First-principles data

SCAN gives SbAl4N2As3 (space group I-4m2) (remark: doubtful: it includes the strain energy of another functional's geometry) a ΔHf of -0.46 eV/atom.
MACE-MPA-0 (machine-learned potential) predicts that BaGeIrO₆ (space group #149) has a bulk modulus K of 86 GPa.